Q: What does GGA-PBEsol give for SrCaTe4(100) surface in #125 (13.7 Å thin film)?
A: The surface energy is 0.46 J m⁻².

Task: estimate the MACE-MPA-0 (machine-learned potential) result for CaCu4Al8 in #139.
Answer: V/N 15.6 Å³ per atom